DFT results

r²SCAN run on zinc-blende AlAs [F-43m], neutral As vacancy, 32-atom cell finished: maximum site-projected spin moment = 0.050 μB
GGA-PBE run on GaAlAsSb [R3m, rhombohedral], (11-20) slab, film 6.4 angstroms in thickness finished: theoretical smallest valence-to-conduction band gap at the same k-point = 0.378 eV
PW91 run on Ru2Rh3CoAl6 [Pmmm, orthorhombic] finished: density of electronic states g(E) within roughly 0.4 eV on either side of the Fermi level = 0.329 states/eV per atom
MACE-MPA-0 (machine-learned potential) run on Cd3In [R-3m, rhombohedral] (remark: doubtful: it relaxed to a cell whose proportions differ from the given one's by over 8%) finished: C44 = 6.40 GPa, Poisson's ratio (Hill) = 0.463, vL (polycrystal) = 2.249 km s⁻¹, transverse sound velocity vt of the polycrystalline aggregate = 0.590 km s⁻¹, θD from the mean sound velocity = 69.44 K
r²SCAN run on YSc4N5 [I4/m, tetragonal], (001) slab, film 9.1 angstroms in thickness finished: electron affinity = 2.95 eV
GGA-PBEsol run on Nb5Te2S2 [C2/m, monoclinic] finished: volume = 18.5 A^3/atom
GGA-PBE run on MgGeN2 [R-3m, rhombohedral], (10-10) slab, film 3.4 angstroms in thickness finished: work function = 5.30 eV
r²SCAN run on HfO2 [P-3m1], sheet, 3 layers finished: electron affinity = 3.05 eV [experiment: HfO2 (phase not stated): electron affinity = 2.5 eV]
MACE-MPA-0 (machine-learned potential) run on Ba2CuO3 [Immm, orthorhombic] finished: volume = 17.5 A^3/atom
GGA-PBEsol run on Cd3ZnS4 [P-42m], under -0.5% of biaxial strain in the (001) plane finished: lattice parameter a = 5.676 Å, lattice parameter c = 5.745 Å
HSE06@PBE run on Ga3AlAs3Sb [Cm], (010) surface, 4.1 Å film finished: theoretical smallest valence-to-conduction band gap at the same k-point = 2.239 eV
RPBE run on TiWSi4 [Amm2, orthorhombic], (010) slab, film 6.7 angstroms in thickness finished: density of electronic states g(E) within roughly 0.2 eV on either side of the Fermi level = 0.580 states/eV per atom
r²SCAN run on In8P3As5 [Pm] finished: lattice parameter a = 7.384 Å, length of lattice vector b = 4.266 Å, lattice parameter c = 14.15 Å
HSE run on paratellurite (TeO2), (001) slab, film 7.4 angstroms in thickness finished: ionization energy = 6.96 eV
GGA-PBEsol run on VWN2 [Pmm2, orthorhombic] finished: density of electronic states g(E) within roughly 0.4 eV on either side of the Fermi level = 0.438 states/eV per atom
SCAN run on NaLiSr6Ir2O12 [R32, rhombohedral] finished: net spin moment = 0.00 μB/atom